First-principles data

Task: estimate the r²SCAN result for an interstitial H atom (H_{i}) in Rh3Be2Ge in P-3m1, #164.
Answer: binding energy of an extra hydrogen atom to the host lattice -0.78 eV, excess volume of the cell with one added H atom over the pristine cell 2.8 Å^3 and net spin moment change of the simulation cell after inserting one hydrogen atom 0.00 Bohr magnetons